DFT results

## Cu$_2$InGaTe$_2$Se$_2$ (#5)
r2SCAN+rVV10 results
density: 5.89 g/cm³
energy above competing phases: 34 meV/atom
cohesive energy: 3.46 eV/atom

## LiGeTaO$_5$ (110) (#15)
r²SCAN results
surface energy: 1.24 J/m²

## Zr$_6$NiGa$_2$ (20$\bar{2}$1) (#189)
r²SCAN results
surface energy: 1.82 J/m²

## Ta8Ir (R-3)
r²SCAN results
volume: 17.4 Å³ per atom

## Na2Mn(SO4)2 (C2/c)
r2SCAN+U+rVV10 results
net moment: 0.00 μB per atom

## FeGa31Sb24As8 (Cm)
r2SCAN+rVV10 results
energy of formation: -0.23 eV per atom

## BaZn$_2$O$_3$ (#71)
GGA-PBEsol results
shear modulus: 54 GPa
Young's modulus: 143 GPa

## L10 MgIn, face: (1 1 0)
r²SCAN results
surface energy of the lowest termination of (110): 0.51 J/m²
work function of the lowest termination of (110): 4.16 eV